First-principles data

According to DFT (PBEsol), SmBiV2O8 [I-4m2] (remark: without LO-TO splitting) has a top optical phonon of 924 cm-1.
According to r2SCAN meta-GGA, BaI2 [P-62m] (remark: without LO-TO splitting) has a top optical phonon of 104 cm-1.
At the r²SCAN+rVV10 level, alpha-NaFeO2-type SrHfN2 (remark: without LO-TO splitting) shows a top optical phonon of 620 cm-1.
At the r2SCAN meta-GGA level, rhombohedral C2 Ca1 Na2 O6 [No. 148] (remark: without LO-TO splitting) shows a top optical phonon of 1425 cm-1.
At the r2SCAN meta-GGA level, cubic Be1 N4 P2 [No. 227] (remark: without LO-TO splitting) shows a top optical phonon of 977 cm-1.
At the r²SCAN+rVV10 level, rhombohedral Al1 Au1 Ge1 Te3 [No. 160] (remark: without LO-TO splitting) shows a top optical phonon of 368 cm-1.
At the r2SCAN meta-GGA level, Sr2BiVO6 [Cmc21] (remark: without LO-TO splitting) shows a top optical phonon of 849 cm-1.
According to r2SCAN meta-GGA, BaThN2 [P63/mmc] (remark: without LO-TO splitting) has a top optical phonon of 497 cm-1.
According to HSE06+D3, monoclinic As1 Bi1 O3 [No. 14] (remark: without LO-TO splitting) has a top optical phonon of 795 cm-1.
According to r²SCAN+D4, monoclinic Bi2 O6 Te1 [No. 14] (remark: without LO-TO splitting) has a top optical phonon of 797 cm-1.
According to r2SCAN meta-GGA, tetragonal Cs1 F6 Ga1 K1 Li1 [No. 129] (remark: without LO-TO splitting) has a top optical phonon of 536 cm-1.
At the r²SCAN+rVV10 level, monoclinic As1 K1 P2 S6 [No. 4] (remark: without LO-TO splitting) shows a top optical phonon of 678 cm-1.
At the r2SCAN meta-GGA level, BaMgF4 [Cmc21] (remark: without LO-TO splitting) shows a top optical phonon of 515 cm-1.
According to r²SCAN+rVV10, tetragonal Ca1 Cl4 Pb1 [No. 123] (remark: without LO-TO splitting) has a top optical phonon of 226 cm-1.
According to r²SCAN+rVV10, cubic As1 Mg1 Tl1 [No. 216] (remark: without LO-TO splitting) has a top optical phonon of 207 cm-1.
According to r²SCAN+rVV10, monoclinic Br4 K2 Zn1 [No. 4] (remark: without LO-TO splitting) has a top optical phonon of 227 cm-1.